Computed values

## TiZrSi (space group #189)
BLYP results
formation energy from the elements: -0.65 eV atom⁻¹

## Ni3Ti3GeSi2 (space group #189)
r2SCAN meta-GGA results
formation energy from the elements: -0.77 eV atom⁻¹

## NiPdTe4 (space group #10)
DFT-LDA results
formation energy from the elements: -0.32 eV atom⁻¹

## ordered In0.5GaAl1.5As2Bi (space group #8)
MACE-MPA-0 (machine-learned potential) results
formation energy from the elements: -0.18 eV atom⁻¹

## Ag3As11 (space group #8)
PET-OMat-S (machine-learned potential) results
formation energy from the elements: 0.04 eV atom⁻¹

## Cu4Rh2La (space group #139)
r2SCAN meta-GGA results
formation energy from the elements: -0.19 eV atom⁻¹

## Ru2CaC2 (space group #70)
OFR2 results
formation energy from the elements: -0.16 eV atom⁻¹

## Mo5Sn (space group Cmmm)
MACE-MPA-0 (machine-learned potential) results
formation energy from the elements: 0.16 eV atom⁻¹

## Hf4Nb4InSn (space group Cmmm)
PET-OMat-S (machine-learned potential) results
formation energy from the elements: -0.16 eV atom⁻¹

## CuHg2AlSe4 (space group I-4)
mBEEF results
remark: doubtful: it includes the strain energy of another functional's geometry
formation energy from the elements: -0.45 eV atom⁻¹

## ordered Sn0.2Ge0.2Si0.6 (space group #160)
r2SCAN meta-GGA results
formation energy from the elements: 0.11 eV atom⁻¹

## Ni5AsTe2 (space group #139)
rVV10 results
formation energy from the elements: -0.12 eV atom⁻¹

## TaTiAu8 (space group Cmmm)
vdW-DF-cx results
remark: doubtful: it includes the strain energy of another functional's geometry
formation energy from the elements: -0.14 eV atom⁻¹

## WNbRuCu (space group P2/m)
r2SCAN+rVV10 results
formation energy from the elements: 0.08 eV atom⁻¹

## NiPt2Ti (space group #119)
r2SCAN meta-GGA results
formation energy from the elements: -0.76 eV atom⁻¹

## Zn2AuTi (space group #123)
r2SCAN+SOC results
formation energy from the elements: -0.27 eV atom⁻¹

## Sn2ZrS2Se4 (space group #164)
r2SCAN meta-GGA results
remark: doubtful: it includes the strain energy of another functional's geometry
formation energy from the elements: -0.83 eV atom⁻¹

## ordered In0.5Ga0.5S0.5Se0.5 (space group #186)
vdW-DF3-opt2 results
formation energy from the elements: -0.55 eV atom⁻¹

## ZnBaSi (space group #187)
HSE06 hybrid DFT results
formation energy from the elements: -0.41 eV atom⁻¹

## ZnAu4Ge2 (space group #123)
r2SCAN meta-GGA results
formation energy from the elements: 0.08 eV atom⁻¹

## AuGeSb (space group P213)
HSE06 hybrid DFT results
formation energy from the elements: 0.02 eV atom⁻¹

## CuTi2Sb2P (space group Cm)
DFT (PBEsol) results
formation energy from the elements: -0.40 eV atom⁻¹

## AuAsO2 (space group #11)
DFT (PBEsol) results
formation energy from the elements: -0.61 eV atom⁻¹

## ordered W0.75Mo0.25C (space group #187)
DFT (PBEsol) results
formation energy from the elements: -0.24 eV atom⁻¹